DFT results

Formula  Case  Theory  Remark  Activation energy of the vacancy hop relative to Ru's own (barrier difference less binding) [eV]
Ag on Ru's site in amorphous Ru70Ta30  mean over sites  RPBE on r2SCAN geometries  the same calculation in r2SCAN missed its lab check; a learned potential made the glass; only 2 sites gave a value; sites were chosen for an easy hop of the host's atom  -0.64
Pd_Ru substitutional defect in amorphous Ru50Ta50  sample mean, one value per site  PBEsol on r2SCAN geometries  the same calculation in r2SCAN missed its lab check; a learned potential made the glass; only 2 sites gave a value; sites were chosen for an easy hop of the host's atom  -0.22
W_Ru substitutional defect in amorphous Ru72B28  sample mean, one value per site  RPBE on r2SCAN geometries  the same calculation in r2SCAN missed its lab check; a learned potential made the glass; other atoms move most in some hops; sites were chosen for an easy hop of the host's atom  -0.01
Si on Ru's site in amorphous Ru70Ta30  mean over sites  RPBE on r2SCAN geometries  the same calculation in r2SCAN missed its lab check; a learned potential made the glass; sites were chosen for an easy hop of the host's atom  -0.20